Calculated properties

Within rev-vdW-DF2, bilayer In2S3 in the α-In2Se3 structure, fourfold sides facing inward, on the sliding path from AcBbA BcCaB to AcBbA CaAbC stacking (at -2% biaxial strain, sites lettered from the bottom, anions in capitals) (remark: not checked against measurements; a layer's own planes slip at some shifts, so it may keep its form only by symmetry; this method probably binds layers somewhat too strongly; a change to the β form may be easier than sliding) is found to have a sliding energy barrier of 17.22 meV per unit cell and an energy barrier per unit area for interlayer sliding of 1.368 meV/Å².

Within optB86b-vdW, a parallel WSi2N4 bilayer sliding from AbBcBbA BcCaCcB to AbBcBbA CaAbAaC stacking (under a vertical pressure of 4 GPa, sites lettered from the bottom, anions in capitals) (remark: not checked against measurements; this method probably binds layers somewhat too strongly) is found to have a sliding energy barrier of 25.86 meV per unit cell and an energy barrier per unit area for interlayer sliding of 3.531 meV/Å².

a parallel bilayer of WS2 sliding from AbA BcB to AbA CaC stacking (under a vertical pressure of 2 GPa, sites lettered from the bottom, anions in capitals) was studied in rev-vdW-DF2 (remark: not checked against measurements; this method probably binds layers somewhat too strongly), where its sliding energy barrier equals 27.05 meV per unit cell and its energy barrier per unit area for interlayer sliding equals 3.108 meV/Å².